{"compound": "monoclinic Ga2O3", "system": "Li_Ga-V_O associate, Ga site with 6 O neighbours at a mean 2.00 Å and O site with 3 Ga neighbours at a mean 1.87 Å, magnetic moment 1 μ_B at q = -1 and 0 μ_B at q = -2, metastable configuration at q = -1", "method": "HISS", "remark": "one charge is never the lowest (negative U); the host also self-traps holes; such values missed their lab check", "emission width at 0 K (hole capture at charge -2) [eV]": 0.55}
{"compound": "monoclinic ZrO2", "space_group": "P21/c", "system": "Ta on Zr's site next to interstitial H, charge -1, spin 1/2, about C1 symmetry, nucleus: O with 3 Zr at 2.09 to 2.25 Å, 1 H at 2.17 Å and 1 Ta at 2.17 Å, 2.17 Å from the atom with the most spin", "method": "DD-PBE0 on HSE06 geometries", "isotropic ¹⁷O hyperfine coupling a [MHz]": 2.94, "axial ¹⁷O hyperfine coupling b (A∥ = a + 2b) [MHz]": -3.05, "quadrupole coupling eQVzz/h of ¹⁷O [MHz]": -1.49, "net spin on the atom (in its Voronoi cell) [electrons]": 0.031}
{"compound": "monoclinic HfO2(-111), initially bare, with O replaced by S at 6.9 per nm²", "system": "recoil ejection of HfS from the surface, outward kick normal to the surface on all of HfS including shared ligands, 4 Hf-S and 1 S-Hf bonds to the surface, Hf 1.21 Å below the highest atom, A = 1.31 nm², T = 0 K", "method": "r2SCAN molecular dynamics", "remark": "not checked against measurements", "outward kinetic energy left to the HfS3 once it has escaped (estimated after a recoil of 16.34 eV) [eV]": 0.32, "outward kinetic energy left to the HfS3 once it has escaped (estimated after a recoil of 18.45 eV) [eV]": 3.2}
{"compound": "a-InGaZnO (In:Ga:Zn = 2:1:1)", "system": "O atom (bonded to 1 In, 1 Ga and 1 Zn; 2.49 Å from the defect) at an O vacancy with one H 2.1 Å away (charge -1; as H on metal; the missing O was bonded to 2 In and 1 Ga; the metals nearest to the vacant site are Ga at 1.5 Å, In at 1.7 Å, In at 2.3 Å, Ga at 3.8 Å and In at 3.9 Å)", "method": "DFT-r2SCAN", "remark": "such values missed their lab check; a learned potential made the glass; metals trap two of the electrons, and in HSE06 such forms are almost never as stable as charge +1", "quadrupole coupling C_Q of ¹⁷O [MHz]": 5.94, "field-gradient asymmetry η": 0.75}
{"compound": "M-phase (P21/c) Hf0.5Zr0.5O2 (-111) film with 6 layers of metal ions and vacuum on both sides", "system": "Hf–Zr plane-alternated film, bare, 1 Zn_Hf and 1 V_O per cell of area 44 Å², dopants in the middle layers", "method": "LDA on r2SCAN+rVV10 geometries", "remark": "not checked against measurements", "solution energy (taking up wurtzite ZnO and giving off monoclinic HfO2) [eV per Zn]": 2.328, "magnitude of the change on doping in the vacuum-level step [eV]": 0.46}
{"compound": "amorphous ternary oxide containing indium and zinc in a mole ratio of 5 to 1", "system": "In atom (bonded to 6 O; 2.65 Å from the defect) (the lower in coupling of 2 such) at interstitial H (charge -1; as a hydroxyl; nearest metals Zn at 2.4 Å, In at 2.6 Å, In at 2.6 Å, In at 2.7 Å and In at 2.9 Å)", "method": "LAK on r2SCAN geometries", "remark": "such values missed their lab check, which had only other elements; a learned potential made the glass; metals trap two of the electrons, and in HSE06 such forms are almost never as stable as charge +1; includes a lasting rearrangement of the glass", "quadrupole coupling C_Q of ¹¹⁵In [MHz]": -208}
{"compound": "4H-SiC", "system": "Pt_i defect, 4H polytype, charge -1, spin 1/2, about C1 symmetry, nucleus: Si with 4 C at 1.87 to 1.90 Å and 1 Si at 2.54 Å, 2.54 Å from the atom with the most spin", "method": "PBEsol on HSE06 geometries", "net spin on the atom (in its Voronoi cell) [electrons]": 0.041}
{"compound": "α-AlF3(01-12) at its sixfold site", "system": "reaction Al* + 3 F* + PMe3(g) → Al vacancy + AlF3(PMe3)(g) at a top Al atom (originally bonded to 6 F), 1.92 nm² cell", "method": "ωB97M-V//r2SCAN+rVV10", "remark": "not checked against measurements", "overall reaction energy per atom removed [eV]": 3.99}